DFT results

NiPt5Rh2 in I4/mmm / PBEsol+DMFT / largest long-lived d-shell local moment in the paramagnetic state 0.678 μB / largest instantaneous d-shell moment m_inst 1.280 μB / m*/m_band 1.483
Ni₂Cu₂Ti in #139 / PBEsol+DMFT / largest long-lived d-shell local moment in the paramagnetic state 0.279 μB / largest instantaneous d-shell moment m_inst 1.649 μB / m*/m_band 1.496